crystal & symmetry & system & functional & result \\
\hline
Ag2Mg2TeO6 & C2/m, No. 12 & mobile holes (h⁺) & r2SCAN + SOC & Seebeck coefficient at 600 K (doping 1e+18 per cm³) 690 μV/K; Seebeck coefficient at 600 K (doping 1e+19 per cm³) 492 μV/K; Seebeck coefficient at 600 K (doping 1e+20 per cm³) 296 μV/K; Seebeck coefficient at 600 K (doping 1e+21 per cm³) 118 μV/K \\
BaAu2GeTe4 & I222 & electrons & HSE06 + SOC & highest power factor over relaxation time (300 K) 2.8 ×10¹⁰ W/(m K² s); highest power factor over relaxation time (600 K) 5.8 ×10¹⁰ W/(m K² s); highest power factor over relaxation time (900 K) 11 ×10¹⁰ W/(m K² s) \\